{"compound": "h-BN", "space_group": "#194", "system": "aluminum–vacancy complex (Al_B–V_N), at the measured lattice, charge +1, atom: N with 2 B at 1.40 to 1.43 Å and 1 Al at 1.77 Å, 1.8 Å from the defect", "method": "PBEsol ΔSCF on r2SCAN geometries", "remark": "such values missed their lab check", "N 1s core-level shift relative to the perfect crystal [eV]": -0.33}
{"compound": "Si3N4/Si(001)", "system": "N atom (bonded to 3 Si at 1.65 to 1.78 Å; 2.8 Å from the defect's centre; 3.7 Å into the amorphous Si3N4 from the other interface) at an N vacancy (charge +1; 4.3 Å into the amorphous Si3N4 from the interface) in a stack", "method": "HSE06 ΔSCF", "remark": "atoms' shifts narrowly missed their lab check; one small model of the interface", "defect-induced shift in the N 1s binding energy of the same atom [eV]": 1.42}
{"compound": "CoSi2(111) (bare, Si-Co-Si termination)", "system": "N atom (bonded to H and 2 C, and to Si of the surface) of intact adsorbed HNEtMe, coverage 0.91 per nm²", "method": "r2SCAN ΔSCF on r2SCAN+rVV10 geometries", "remark": "not checked against measurements", "core-level N 1s binding-energy shift (relative to N bonded to H and 2 C in gaseous HNEtMe, after adding the adsorbate-free surface's work function) [eV]": 1.25, "initial-state part of the N 1s shift (relative to N bonded to H and 2 C in gaseous HNEtMe, after adding the adsorbate-free surface's work function) [eV]": 4.08, "final-state (screening) part of the N 1s shift (relative to N bonded to H and 2 C in gaseous HNEtMe, after adding the adsorbate-free surface's work function) [eV]": -2.83}
{"compound": "low-cristobalite SiO2 (101) facet terminated by single silanols at 4.9/nm²", "system": "N atom (in C6H18HfN3; bonded to 2 C and Hf; one of 3 alike) of the adsorbed product of the step O-H* + HfCp(NMe2)3 → O-Hf(NMe2)3* + CpH, coverage 0.61 per nm²", "method": "HSE06 ΔSCF on r2SCAN+rVV10 geometries", "remark": "not checked against measurements; the product may have lower forms", "N 1s CLS referenced to N bonded to 2 C and Hf in free CpHf(NMe2)3, average of 3 like atoms [eV]": 0.29}
{"compound": "hydroxylated (001) surface of anatase TiO2 with 4.7 terminal OH groups per nm²", "system": "N atom (bonded to H and 2 C, and to Ti of the surface) of intact adsorbed HNMe2, coverage 0.78 per nm²", "method": "PBEsol ΔSCF on r2SCAN+rVV10 geometries", "remark": "not checked against measurements; the real surface's full reconstruction is left out; at best metastable, as a reacted form is lower", "N 1s core-level shift with respect to N with H and 2 C neighbors in free HNMe2 [eV]": 0.52}
{"compound": "Si3N4 on polar GaN surfaces", "system": "N atom (bonded to 1 H at 1.02 Å and 2 Si at 1.69 to 1.72 Å; 2.8 Å from the defect's centre; 2.8 Å into the amorphous Si3N4 from the interface at the Ga face (0001) of GaN) at an N dangling bond (backed by two Si and one Ga) (charge -1; 1.1 Å into the amorphous Si3N4 from the interface at the Ga face (0001) of GaN) in a stack", "method": "PBEsol ΔSCF on HSE06 geometries", "remark": "atoms' shifts narrowly missed their lab check; one small model of the interface", "defect-induced shift in the N 1s binding energy of the same atom [eV]": -0.76, "initial-state part of the defect-induced N 1s BE shift (same atom, with vs. without the defect) [eV]": -0.76, "core-hole screening contribution to the N 1s shift with respect to the same atom in the absence of the defect [eV]": 0.00}
{"compound": "TiN(001)/m-ZrO2(010)/TiN(001) stack with 5.5 extra O atoms per nm²", "system": "N atom (bonded to 1 B at 1.44 Å and 5 Ti at 2.12 to 2.43 Å; bonded to the added B; in the electrode's outer plane) at interstitial B (1.2 Å outside the electrode's outer plane) in a stack", "method": "PBEsol ΔSCF on r2SCAN geometries", "remark": "atoms' shifts narrowly missed their lab check; one small model of the interface; includes a wider rearrangement of the stack", "defect-induced shift in the N 1s binding energy of the same atom [eV]": 0.76, "initial-state part of the defect-induced N 1s BE shift (same atom, with vs. without the defect) [eV]": 0.26, "core-hole screening contribution to the N 1s shift with respect to the same atom in the absence of the defect [eV]": 0.50}
{"compound": "hydroxylated m-HfO2(-111) slab with 2.3 singly coordinated and 2.3 bridge-bonded OH groups per nm² of surface", "system": "N atom (in C16H41HfN4; bonded to 2 C and Hf; one of 3 alike) of reacted Hf(NEt2)4 (turned into C16H41HfN4 (with H from the slab, on O)), coverage 0.57 per nm²", "method": "HSE06 ΔSCF on r2SCAN+rVV10 geometries", "remark": "not checked against measurements; other products may be lower", "N 1s binding energy shift with respect to N bonded to 2 C and Hf in gas-phase tetrakis(diethylamido)hafnium [eV]": -0.60}
{"compound": "m-HfO2(010) with TiN(001) top and bottom electrodes", "system": "N atom (bonded to 1 N at 1.40 Å and 4 Ti at 1.99 to 2.15 Å; 2.4 Å from the defect's centre; 0.4 Å into the electrode from the electrode's outer plane) at interstitial F (2.3 Å into the electrode from the electrode's outer plane) in a stack", "method": "LAK ΔSCF on r2SCAN geometries", "remark": "atoms' shifts narrowly missed their lab check; one small model of the interface; the stack has a lower, rebuilt form; includes a wider rearrangement of the stack; atoms move off their sites", "defect-induced shift in the N 1s binding energy of the same atom [eV]": 0.99}
{"compound": "Hf1 O4 Zr1", "space_group": "#7", "system": "nitrogen–titanium complex (N_O–Ti_Hf), polar orthorhombic phase, Hf and Zr in alternate (001) planes, charge +3, on the O site with 2 Hf at 2.04 to 2.13 Å and 1 Zr at 2.17 Å, atom: N with 2 O at 1.45 Å, 1 Ti at 1.98 Å and 1 Hf at 2.35 Å, part of the defect", "method": "PBEsol ΔSCF on r2SCAN geometries", "remark": "such values missed their lab check", "N 1s core-level binding energy shift relative to substitutional N on the O site in charge state -1 [eV]": 6.13}
{"compound": "pristine NiSi(010) in the Pnma setting with b as the smallest lattice parameter", "system": "N atom (bonded to 2 C and Ta; N-C 1.45 Å, N-Ta 1.94 Å; one of 2 alike) of intact adsorbed Ta(NMe2)5, coverage 0.44 per nm²", "method": "RPBE ΔSCF on r2SCAN+rVV10 geometries", "remark": "not checked against measurements; the thin slab distorts; the surface is metastable, as it has a lower form; at best metastable, as a reacted form is lower; a charge-transfer final state, so the main line may lie higher", "core-level N 1s binding-energy shift (relative to N bonded to 2 C and Ta in gaseous Ta(NMe2)5, a mean over 5 such atoms, after adding the adsorbate-free surface's work function) [eV]": 0.99}
{"compound": "SiO2 on GaN(1-100)", "system": "N atom (bonded to 4 Ga at 1.95 to 1.97 Å; 3.2 Å from the defect's centre; 3.4 Å into the GaN from the interface) at an N vacancy (charge +1; 4.4 Å into the GaN from the interface) in a stack", "method": "HSE06 ΔSCF", "remark": "atoms' shifts narrowly missed their lab check; one small model of the interface", "EB(N 1s) − ⟨EB⟩(N 1s inside defect-free GaN) [eV]": 0.55}
{"compound": "bare GaN(10-10)", "system": "N atom (bonded to 2 H and N, and to Ga of the surface; donating an H bond to N; one of 2 alike) of intact adsorbed N2H4, coverage 1.01 per nm²", "method": "HSE06 ΔSCF on r2SCAN+rVV10 geometries", "remark": "not checked against measurements", "N 1s core-electron binding energy shift (ΔCEBE) relative to N bound to 2 H and N in an isolated N2H4 molecule [eV]": 0.50}
{"compound": "MgO", "space_group": "Fm-3m", "system": "N on O's site next to Ti on Mg's site, charge +1, atom: N with 1 Ti at 1.82 Å and 5 Mg at 2.15 to 2.23 Å, part of the defect", "method": "PBEsol ΔSCF on r2SCAN geometries", "remark": "such values missed their lab check", "N 1s core-level binding energy shift relative to substitutional N on the O site in charge state -1 [eV]": 2.58}
{"compound": "clean Cu(111) surface", "system": "N atom (bonded to 2 C and Hf, and to Cu of the surface; one of 3 alike) of intact adsorbed HfCp(NMe2)3, coverage 0.67 per nm²", "method": "PBEsol ΔSCF on r2SCAN+rVV10 geometries", "remark": "not checked against measurements", "core-level N 1s binding-energy shift (relative to N bonded to 2 C and Hf in gaseous HfCp(NMe2)3, a mean over 3 such atoms, after adding the adsorbate-free surface's work function) [eV]": 0.52}
{"compound": "Si3N4 on polar Al0.25Ga0.75N surfaces", "system": "N atom (bonded to 3 Si at 1.70 to 1.86 Å; 1.9 Å from the defect's centre; 3.6 Å into the amorphous Si3N4 from the interface at the N face (000-1) of Al0.25Ga0.75N) at a Si dangling bond (backed by three N) (charge -1; 5.2 Å into the amorphous Si3N4 from the interface at the N face (000-1) of Al0.25Ga0.75N) in a stack", "method": "HSE06 ΔSCF", "remark": "atoms' shifts narrowly missed their lab check; one small model of the interface; includes this model's interface dipole", "EB(N 1s) − ⟨EB⟩(N 1s inside defect-free Al0.25Ga0.75N) [eV]": -1.32}
{"compound": "amorphous HfO2 film with TaN(001) top and bottom electrodes and 4.8 × 10¹⁴ cm⁻² of extra oxygen", "system": "N atom (bonded to 5 Ta at 2.08 to 2.22 Å; 2.1 Å from the defect's centre; 1.5 Å into the electrode from the electrode's outer plane) at interstitial H (3.2 Å into the electrode from the electrode's outer plane) in a stack", "method": "PBEsol ΔSCF on r2SCAN geometries", "remark": "atoms' shifts narrowly missed their lab check; one small model of the interface; the stack has a lower, rebuilt form", "defect-induced shift in the N 1s binding energy of the same atom [eV]": -0.82, "initial-state part of the defect-induced N 1s BE shift (same atom, with vs. without the defect) [eV]": -0.94, "core-hole screening contribution to the N 1s shift with respect to the same atom in the absence of the defect [eV]": 0.12}
{"compound": "pristine p(2×2)-reconstructed Si(100) with buckled dimers", "system": "N atom (bonded to 2 C and Zr, and to Si of the surface; one of 2 alike) of intact adsorbed ZrCp(NMe2)3, coverage 0.85 per nm²", "method": "PBEsol ΔSCF on r2SCAN+rVV10 geometries", "remark": "not checked against measurements; partly dissociated, with a bond stretched by over 18%", "N 1s chemical shift relative to N bonded to 2 C and Zr in gaseous cyclopentadienyltris(dimethylamido)zirconium, averaged over 3 such atoms [eV]": 1.40}
{"compound": "bare, unpassivated (110) InP", "system": "N atom (bonded to P and 3 In of the surface) of reacted NF3 (split into N (on In and P), 2 × F (on P) and F (on In)), coverage 0.68 per nm²", "method": "HSE06 ΔSCF on r2SCAN+rVV10 geometries", "remark": "not checked against measurements; other products may be lower", "N 1s BE shift from N with 3 bonded F neighbors in NF3 vapor [eV]": -12.39}
{"compound": "hydroxylated bixbyite In2O3(111), with 3.4 bridging OH per nm²", "system": "N atom (in C4H13N2Si; bonded to 2 C and Si) of the adsorbed product of the step O-H* + SiH(NMe2)3 → O-SiH(NMe2)2* + HNMe2, coverage 0.56 per nm²", "method": "HSE06 ΔSCF on r2SCAN+rVV10 geometries", "remark": "not checked against measurements; the product may have lower forms", "N 1s XPS chemical shift vs. gas-phase SiH[N(CH3)2]3 (N bonded to 2 C and Si) [eV]": -0.56}
{"compound": "β-Si3N4 (0001) facet functionalized with OH at 6.0/nm² and NH at 6.0/nm²", "system": "N atom (in C11H24HfN3; bonded to H, 2 C and Hf) of reacted HfCp(NMe2)3 (turned into C11H24HfN3 (with H from the slab, on O)), coverage 0.67 per nm²", "method": "r2SCAN ΔSCF on r2SCAN+rVV10 geometries", "remark": "not checked against measurements; the surface is metastable, as it has a lower form; other products may be lower", "N 1s CLS referenced to N bonded to 2 C and Hf in free CpHf(NMe2)3, average of 3 like atoms [eV]": 2.49, "initial-state effect on the N 1s CLBE shift, referenced to N bonded to 2 C and Hf in HfCp(NMe2)3 vapor, mean over 3 such atoms [eV]": 2.75, "screening contribution to the N 1s binding-energy shift relative to N bonded to 2 C and Hf in cyclopentadienyltris(dimethylamido)hafnium vapour, averaged over 3 such atoms [eV]": -0.26}
{"compound": "rhombohedral LaAlO3", "space_group": "R-3c", "system": "N on O's site next to a vacancy of O, charge -1, atom: N with 2 Al at 1.89 to 1.91 Å and 4 La at 2.51 to 2.71 Å, part of the defect", "method": "HSE06 ΔSCF on r2SCAN geometries", "remark": "such values missed their lab check", "N 1s core-level binding energy shift relative to substitutional N on the O site in charge state -1 [eV]": 0.09}
{"compound": "wurtzite AlN", "space_group": "P63mc", "system": "Be on Al's site next to a vacancy of N, charge 0, atom: N with 1 Be at 1.71 Å and 3 Al at 1.88 Å, 1.7 Å from the defect", "method": "PBEsol ΔSCF on r2SCAN geometries", "remark": "such values missed their lab check", "N 1s core-level shift relative to the perfect crystal [eV]": -0.21}
{"compound": "pristine p(2×2)-reconstructed Ge(100) with buckled dimers", "system": "N atom (in C2H6N; bonded to 2 C, and to Ge of the surface) of the adsorbed product of the step Sn(NMe2)4 → Sn(NMe2)3* + NMe2*, coverage 0.78 per nm²", "method": "HSE06 ΔSCF on r2SCAN+rVV10 geometries", "remark": "not checked against measurements; the product may have lower forms", "XPS chemical shift of N 1s relative to nitrogen bonded to 2 C and Sn in gaseous tetrakis(dimethylamino)tin [eV]": -0.81}
{"compound": "Ru(0001), with a full layer of H in fcc hollows", "system": "N atom (in C8H22N2Si; bonded to 2 H, C and Si) of reacted SiH2(NHtBu)2 (turned into C8H23N2Si (with H from the slab, on Ru)), coverage 0.63 per nm²", "method": "PBEsol ΔSCF on r2SCAN+rVV10 geometries", "remark": "not checked against measurements; other products may be lower", "core-level N 1s binding-energy shift (relative to N bonded to H, C and Si in gaseous SiH2(NHtBu)2, after adding the adsorbate-free surface's work function) [eV]": 2.18}
{"compound": "layer of SiO2 on top of Si3N4", "system": "N atom (bonded to 3 Si at 1.72 to 1.79 Å; 3.2 Å from the defect's centre; 0.9 Å into the amorphous SiO2 from the interface) at an N vacancy with added Cl (charge +2; 1.9 Å into the amorphous SiO2 from the interface) in a stack", "method": "PBEsol ΔSCF on HSE06 geometries", "remark": "atoms' shifts narrowly missed their lab check; one small model of the interface; atoms move off their sites; includes this model's interface dipole", "N 1s chemical shift from the average binding energy in the bulk-like region of the amorphous Si3N4 in the absence of the defect [eV]": 2.22, "N 1s binding energy shift due to initial-state effects, relative to the line averaged over the interior of the amorphous Si3N4 before the defect is introduced [eV]": 1.99, "final-state shift ΔEFS(N 1s) vs. the mean line inside a-Si3N4 without the defect [eV]": 0.23}
{"compound": "clean W(110) surface", "system": "N atom (bonded to 2 C and Sn, and to W of the surface; one of 2 alike) of intact adsorbed Sn(NMe2)4, coverage 0.88 per nm²", "method": "PBEsol ΔSCF on r2SCAN+rVV10 geometries", "remark": "not checked against measurements; at best metastable, as a reacted form is lower", "vacuum-referenced N 1s binding-energy shift (using the adsorbate-free surface work function) relative to N bonded to 2 C and Sn in gaseous Sn(NMe2)4 [eV]": -0.36}
{"compound": "TiN(111), with a full layer of NH in the places of the next N", "system": "N atom (in F2HN, which has no bond to the surface; bonded to H and 2 F; donating an H bond to N) of reacted NF3 (split into F2HN (with H from the slab, with no bond to the surface) and F (on Ti)), coverage 1.08 per nm²", "method": "r2SCAN ΔSCF on r2SCAN+rVV10 geometries", "remark": "not checked against measurements; an idealized termination; other products may be lower; a charge-transfer final state, so the main line may lie higher", "N 1s BE shift from N with 3 bonded F neighbors in NF3 vapor (WF of the adsorbate-free surface added) [eV]": -9.25, "final-state (FS) term of the N 1s CLS (ref. N bound to 3 F in NF3 gas, adsorbate-free surface WF added) [eV]": -4.24}
{"compound": "amorphous InGaZnO4 with 6.9 OH groups/nm²", "system": "N atom (in C4H12N2Sn; bonded to 2 C and Sn; one of 2 alike) of the adsorbed product of the step O-H* + O-Sn(NMe2)3* → (O)2Sn(NMe2)2* + HNMe2 (earlier: Sn(NMe2)4 binds at O-H and loses NMe2 as HNMe2), coverage 0.86 per nm²", "method": "PBEsol ΔSCF on r2SCAN+rVV10 geometries", "remark": "not checked against measurements; one small patch, and a learned potential made the glass; the surface is metastable, as it has a lower form; the product may have lower forms", "XPS chemical shift of N 1s relative to nitrogen bonded to 2 C and Sn in gaseous tetrakis(dimethylamino)tin [eV]": -1.01}
{"compound": "clean β-Ga2O3(010) surface", "system": "N atom (bonded to O of the surface) of reacted NF3 (split into NO (with O from the slab, with no bond to the surface) and 3 × F (on Ga)), coverage 0.73 per nm²", "method": "HSE06 ΔSCF on r2SCAN+rVV10 geometries", "remark": "not checked against measurements; the surface is metastable, as it has a lower form; other products may be lower; less sure, as electrons probably drifted into a level that the hole pulls down; functionals disagree widely", "N 1s BE shift from N with 3 bonded F neighbors in NF3 vapor [eV]": -4.13}
{"compound": "clean Al(111) surface", "system": "N atom (in C2H6N; bonded to 2 C, and to Al of the surface) of reacted Sn(NMe2)4 (split into C6H18N3Sn (on Al) and C2H6N (on Al)), coverage 0.91 per nm²", "method": "RPBE ΔSCF on r2SCAN+rVV10 geometries", "remark": "not checked against measurements; other products may be lower", "vacuum-referenced N 1s binding-energy shift (using the adsorbate-free surface work function) relative to N bonded to 2 C and Sn in gaseous Sn(NMe2)4 [eV]": -1.80}
{"compound": "SiO2 on polar Al0.25Ga0.75N surfaces", "system": "N atom (bonded to 1 Al at 1.79 Å and 3 Ga at 1.88 to 2.24 Å; 2.2 Å from the defect's centre; 1.5 Å into the Al0.25Ga0.75N from the interface at the metal face (0001) of Al0.25Ga0.75N) at a Ga dangling bond (backed by three N) (charge -1; 0.2 Å into the Al0.25Ga0.75N from the interface at the metal face (0001) of Al0.25Ga0.75N) in a stack", "method": "PBEsol ΔSCF on HSE06 geometries", "remark": "atoms' shifts narrowly missed their lab check; one small model of the interface", "EB(N 1s) − ⟨EB⟩(N 1s inside defect-free Al0.25Ga0.75N) [eV]": -1.34, "initial-state contribution to the N 1s core-level shift relative to the mean line position inside defect-free Al0.25Ga0.75N [eV]": -1.34, "contribution of final-state effects to the nitrogen 1s XPS peak shift from the mean position inside the Al0.25Ga0.75N without the defect [eV]": 0.00}